rev-vdW-DF2 gives a 0°-aligned WSe₂ bilayer undergoing interlayer slip from AbA-BcB to AbA-CaC stacking (biaxially strained by +1%, stacking written from the bottom layer up, anion sites capitalized) (remark: the same calculation in r2SCAN+rVV10 missed its lab check; sensitive to the choice of valence shells) a width of a shear stacking boundary according to the Frenkel-Kontorova model of 3.91 nm. DFT (LDA) gives a two-quintuple-layer α-In₂Se₃ slab (tetrahedral sides adjoining the van der Waals gap) during interlayer slip from AcBbA-BcCaB to AcBbA-CaAbC (biaxially strained by -4%, stacking written from the bottom layer up, anion sites capitalized) (remark: the same calculation in r2SCAN+rVV10 missed its lab check; a layer's own planes slip at some shifts, so it may keep its form only by symmetry) a width of a shear stacking boundary according to the Frenkel-Kontorova model of 3.78 nm. r2SCAN+rVV10 gives a parallel bilayer of H-MoTe2 sliding from AbA BcB to AbA CaC stacking (under a vertical pressure of 2 GPa, sites lettered from the bottom, anions in capitals) (remark: this method missed its lab check) a width of a shear stacking boundary according to the Frenkel-Kontorova model of 2.63 nm. r2SCAN+rVV10 predicts that parallel bilayer InSe sliding from the AbbA BccB to the AbbA CaaC configuration (vertical pressure Pz = 8 GPa, site labels in bottom-up order, uppercase anions) (remark: this method missed its lab check) has a width of a shear stacking boundary according to the Frenkel-Kontorova model of 1.50 nm.